Calculated properties

Within LDA, beryllium-doped HfO2, monoclinic P21/c polymorph, 3.12% cation-site substitution, 1.56% of O sites vacant as compensation (coherent with the (111) plane of the polar phase at 0% biaxial strain, in its own most stable orientation, one SQS supercell (Hf31BeO63)) (remark: not checked against measurements; the monoclinic phase is strongly distorted) is found to have a smallest pseudocubic lattice constant of 5.012 angstrom, a bpc (apc ≤ bpc ≤ cpc) of 5.107 angstrom and a longest edge of the pseudocubic cell of 5.318 angstrom. Within LDA, tetragonal (P42/nmc) Hf0.5Zr0.5O2:Y with Y at a cation-site fraction of 6.25% and compensating V_O at an O-site fraction of 1.56% (coherent with the (111) plane of the polar phase at +1% biaxial strain, in its own most stable orientation, one SQS supercell (Hf15Zr15Y2O63)) (remark: not checked against measurements; the tetragonal cell is distorted, and is tetragonal only on average) is found to have a smallest pseudocubic lattice constant of 5.045 angstrom, a bpc (apc ≤ bpc ≤ cpc) of 5.061 angstrom and a longest edge of the pseudocubic cell of 5.137 angstrom. Within PBEsol, the polar Pca2₁ phase of Hf0.5Zr0.5O2 with 6.25 cat.% Ga and compensating vacancies on 1.56% of O sites (coherent with the (001) plane of the polar phase at -1% biaxial strain, in its own most stable orientation, one SQS supercell (Hf15Zr15Ga2O63)) (remark: not checked against measurements) is found to have a smallest pseudocubic lattice constant of 4.973 angstrom, a bpc (apc ≤ bpc ≤ cpc) of 5.086 angstrom and a longest edge of the pseudocubic cell of 5.183 angstrom. Within HSE06, monoclinic (P21/c) Hf0.5Zr0.5O2 with La on 6.25% of the cation sites, Ga on 6.25% of the cation sites and compensating vacancies on 3.12% of the O sites (stress-free, one quasi-random Hf14Zr14La2Ga2O62 cell) (remark: not checked against measurements) is found to have a smallest pseudocubic lattice constant of 5.158 angstrom, a bpc (apc ≤ bpc ≤ cpc) of 5.196 angstrom and a longest edge of the pseudocubic cell of 5.322 angstrom. the polar Pca2₁ phase of HfO2 with 6.25 cat.% Al and compensating vacancies on 1.56% of O sites (coherent with the (111) plane of the polar phase at +3% biaxial strain, in its own most stable orientation, one SQS supercell (Hf30Al2O63)) was studied in LDA (remark: not checked against measurements; the best-oriented polar phase is strongly distorted), where its smallest pseudocubic lattice constant equals 5.022 angstrom, its bpc (apc ≤ bpc ≤ cpc) equals 5.063 angstrom and its longest edge of the pseudocubic cell equals 5.165 angstrom. Within PBEsol, Pbcn HfO2 (-1% biaxial strain relative to the polar phase's (001) plane, lowest-energy orientation for this phase) (remark: not checked against measurements) is found to have a smallest pseudocubic lattice constant of 4.968 angstrom, a bpc (apc ≤ bpc ≤ cpc) of 5.176 angstrom and a longest edge of the pseudocubic cell of 5.674 angstrom. tetragonal (P42/nmc) ZrO2:Be with Be at a cation-site fraction of 3.12% and compensating V_O at an O-site fraction of 1.56% (coherent with the (001) plane of the polar phase at -2% biaxial strain, in its own most stable orientation, one SQS supercell (Zr31BeO63)) was studied in r2SCAN (remark: not checked against measurements), where its smallest pseudocubic lattice constant equals 4.987 angstrom, its bpc (apc ≤ bpc ≤ cpc) equals 5.128 angstrom and its longest edge of the pseudocubic cell equals 5.180 angstrom. Within r2SCAN, tetragonal (P42/nmc) HfO2:Ca with Ca at a cation-site fraction of 3.12% and compensating V_O at an O-site fraction of 1.56% (coherent with the (111) plane of the polar phase at 0% biaxial strain, in its own most stable orientation, one SQS supercell (Hf31CaO63)) (remark: not checked against measurements; the tetragonal cell is distorted, and is tetragonal only on average) is found to have a smallest pseudocubic lattice constant of 5.077 angstrom, a bpc (apc ≤ bpc ≤ cpc) of 5.090 angstrom and a longest edge of the pseudocubic cell of 5.186 angstrom. antipolar orthorhombic (Pbca) HfO2 with Ba on 3.12% of the cation sites and compensating vacancies on 1.56% of the O sites (clamped to the polar phase's (111) plane at 0% biaxial strain, in its own lowest orientation, one quasi-random Hf31BaO63 cell) was studied in PBEsol (remark: not checked against measurements), where its smallest pseudocubic lattice constant equals 5.011 angstrom, its bpc (apc ≤ bpc ≤ cpc) equals 5.078 angstrom and its longest edge of the pseudocubic cell equals 5.246 angstrom.